crystal, system, theory, remark, typical distance from Si to the nearest Si [Å], typical distance from Si to the nearest C [Å], typical distance from Si to the nearest W [Å], typical distance from C to the nearest C [Å], typical distance from C to the nearest W [Å], typical distance from W to the nearest W [Å]
amorphous solid W60Si15C25, amorphized by a melt-quench cycle, PBEsol, a learned potential made the glass, 2.62, 2.81, 2.48, 2.86, 2.07, 2.70